Computed values

When the aqueous cleavage of the Si-O bond of SiF3-OB(OH)3⁻ (a cluster model of borosilicate glass) by water (helped by H3PO4) (3 further explicit waters, etchant at 1 mol/L, associative path) is calculated with r²SCAN-D4/SMD//B3LYP-D4 (remark: this method missed its lab check), the Int3 adduct free energy vs. free reactants (25 °C) is -9.1 kJ/mol, the G(TS4) − G(separated reactants) for Si–O bond formation at 25 °C is 14.4 kJ/mol, the ΔG(separated reactants → adduct Int4) at 25 °C is -9.5 kJ/mol, the relative Gibbs energy of transition state 5 (Si–O scission, 25 °C, separated reactants = 0) is 11.6 kJ/mol and the ΔG(separated reactants → product complex) at 25 °C is -15.9 kJ/mol.
We ran DD-r²SCAN on Hf on Y's site in cubic Y2O3 (space group Ia-3) (in its lowest form at each charge) (remark: not checked against measurements) and found that its lowest principal value of the elastic dipole tensor for q = -1, E_F = E_VBM (positive = expansive) is -4.9 eV, its intermediate principal value of the elastic dipole tensor (positive = expansive) for charge state -1, Fermi level at the VBM is 0.0 eV and its maximum principal elastic dipole, charge -1, E_F − E_VBM = 0 (positive for expansion) is 2.3 eV.